{"formula": "tetragonal Ca₂Ir₄LiSi₃", "sg": "No. 115", "xc": "r2SCAN", "elastic constant C33 [GPa]": 209.3, "elastic constant C44 [GPa]": 56.95, "Poisson's ratio (Hill average)": 0.317, "longitudinal speed of sound in a polycrystal [km/s]": 4.967, "transverse speed of sound in a polycrystal [km/s]": 2.570, "elastic Debye temperature [K]": 336.2}
{"formula": "orthorhombic Nb₃B₄", "sg": "No. 71", "case": "(100)-plane biaxial strain: +2%, cell clamped out of plane", "xc": "LDA", "density of states within about 0.2 eV of the Fermi level [states/eV per atom]": 0.302, "energy relative to the unstrained cell [meV/atom]": 17.52, "mean in-plane stress, positive in tension [GPa]": 13.15}
{"formula": "Cs3RbK2Bi2", "sg": "P3m1", "xc": "PET-MAD-S 1.6 (machine-learned potential)", "lowest optical phonon at the zone centre (negative if imaginary) [cm⁻¹]": 27.23}
{"formula": "tetragonal BaAg₂SnSe₄", "sg": "No. 112", "xc": "PBEsol", "remark": "doubtful: the cell's symmetry or starting geometry may have kept it from a lower structure", "density of states within about 0.4 eV of the Fermi level [states/eV per atom]": 0.323, "energy relative to the I-42m order [meV/atom]": 113.9}
{"formula": "La2Ni4ZnGa3", "sg": "P-4m2", "case": "+2.4% uniaxial strain along [110]", "xc": "r2SCAN", "lattice constant a [Å]": 4.229, "lattice constant c [Å]": 9.670, "density [g/cm³]": 7.568, "mean distance to the nearest neighbour [Å]": 2.573, "shortest distance from Zn to its first shell of neighbours [Å]": 2.459, "longest distance from Zn to its first shell of neighbours [Å]": 2.459}
{"formula": "trigonal Al₆NP₄As", "sg": "No. 156", "case": "8 GPa", "xc": "MS1", "volume [Å³/atom]": 18}
{"formula": "tetragonal sodium lanthanum titanate (NaLaTi₂O₆)", "sg": "No. 123", "xc": "B3LYP", "calculated smallest direct gap [eV]": 3.918}
{"formula": "AuAgPd2In2", "sg": "P3m1", "case": "+2% biaxial strain in the (0001) plane", "xc": "AM05", "density of states within about 0.2 eV of the Fermi level [states/eV per atom]": 0.382}
{"formula": "tetragonal K₂NaZrOF₅", "sg": "No. 107", "xc": "HSE06", "energy of formation [eV/atom]": -3.2}
{"formula": "Co3Sn2AgIn2", "sg": "R3m", "xc": "HSE06", "remark": "doubtful: the cell isn't fully relaxed", "calculated band gap [eV]": 0.0}
{"formula": "Mo3Co3Cu", "sg": "R3m", "case": "at 8 GPa", "xc": "PBEsol", "calculated band gap [eV]": 0.0}
{"formula": "cubic NaGdRuH₆", "sg": "No. 216", "xc": "PBEsol", "net moment [μB/atom]": 0.8}